Task: estimate the r2SCAN ΔSCF on r2SCAN+rVV10 geometries result for a surface Hf atom (bonded to 5 F and O, and to N of the adsorbate; 0.1 Å below the adsorbate-free surface's top heavy atom) beside intact adsorbed SiMe3(NMe2) on F-terminated m-HfO<sub>2</sub>(-111) (18.3 F nm⁻²) (coverage = 0.76/nm2) (remark: its lab check passed, but had no case like this; the surface is metastable, as it has a lower form; its calibration, in a metal, may not carry over; a bond of the surface opens; less sure for a transition metal in a compound).
Answer: E<sub>B</sub>(Hf 4f7/2) (adsorbate-free surface E<sub>vac</sub> = 0, calibrated to one experimental line) 24.97 eV